[HSE06] Al on In's site with added H near the interface of amorphous Al2O3 on bixbyite In2O3(001), 6.6 Å into the bixbyite In2O3 from interface 1 (remark: one site in one model; not checked against measurements): binding energy (positive if bound) relative to interstitial H 7.3 Å into the bixbyite In2O3 (Fermi level at mid-gap of bixbyite In2O3) = 0.22 eV, binding energy (positive if bound) relative to interstitial H 7.3 Å into the bixbyite In2O3 (Fermi level at the CBM of bixbyite In2O3) = 0.22 eV